hexagonal Ba3As2Sb in P-62m was studied in DFT-HSE06, where its theoretical band gap equals 0.8 eV.

Within DFT-r2SCAN, the (0001) hexagonal Fe3Pt surface in P6_3/mmc (d_slab = 6.4 Å) is found to have a theoretical band gap of 0.0 eV.

Within r2SCAN+rVV10, the (010) surface of Ge2Bi2Se5 in Cm (8.6 Å film) is found to have a theoretical band gap of 0.4 eV.

Within B3PW91, monoclinic CsNaZnS2 in C2/c is found to have a theoretical band gap of 3.9 eV.

Within DFT-HSE06, the (11-20) surface of SrZnGa in P63/mmc (9.1 Å film) is found to have a theoretical band gap of 0.0 eV.

tetragonal ReGaSi in P4/nmm was studied in DFT-HSE06, where its theoretical band gap equals 0.7 eV.

The (10-10) surface of Cd3SSeTe in P63mc (3.8 Å film) was studied in DFT-r2SCAN, where its theoretical band gap equals 1.8 eV.

A (110) film of BaInTaO5 (with a thickness of about 11 Å, orientation given in the ordered crystal's own axes) was studied in HISS, where its theoretical band gap equals 5.0 eV.

the (100) tetragonal ordered Rb0.5Li0.5Cl surface in P4/nmm (d_slab = 4.7 Å) was studied in HSE12s, where its theoretical band gap equals 6.3 eV.

The (100) surface of Zr2AgAl2 in P4/mbm (13.2 Å film) was studied in DFT-PBEsol, where its theoretical band gap equals 0.0 eV.

Within DFT-r2SCAN, the (100) tetragonal SrScHfPt2 surface in I-4m2 (d_slab = 4.5 Å) is found to have a theoretical band gap of 0.0 eV.

trigonal InSnO3 in P-31m was studied in DD-r2SCANH, where its theoretical band gap equals 3.0 eV.

monoclinic Zr6CN4O in C2 was studied in HISS, where its theoretical band gap equals 0.0 eV.

monoclinic HfSn4SSe9 in Cm was studied in rev-vdW-DF2, where its theoretical band gap equals 0.3 eV.

ZrMn6AlIn4Sn in P-6m2 was studied in DFT-PBEsol, where its theoretical band gap equals 0.0 eV.

the (100) orthorhombic Li2RuSnO6 surface in Pnn2 (d_slab = 7.4 Å) was studied in DFT-HSE06, where its theoretical band gap equals 0.0 eV.